Simulation summary

Al₂O₃ film on a cation-terminated (001) In₀.₅Ga₀.₅As substrate, In atom (bonded to 2 O at 2.15 to 2.21 Å and 2 As at 2.58 to 2.61 Å; 3.1 Å from the defect's centre; 0.6 Å into the In0.5Ga0.5As from the interface) at an O vacancy (charge +2; at the interface) in a stack by HSE06 (remark: one small model of the interface; the alloy is an ordered stand-in) → ground-state IAO charge of In 0.76 e